F6 N1 O2 P1 in C2/m, external pressure of 3 GPa
functional: SevenNet-l3i5+D3(BJ) (machine-learned potential)
lowest optical phonon at the zone centre (negative if imaginary): 22.28 cm⁻¹

O1 P1 Y1 Zn1 in P4/nmm
functional: AM05
formation energy: -1.87 eV/atom

Hg1 Se2 Te1 Zn2 in Cm
functional: Stillinger-Weber (force field)
volume: 25.9 Å³/atom

Br5 Cl1 Rb2 Te1 in I4
functional: r²SCAN
mean electronic relative permittivity: 3.641
long-wavelength refractive index (mean over directions): 1.908
birefringence (extraordinary less ordinary index): -0.064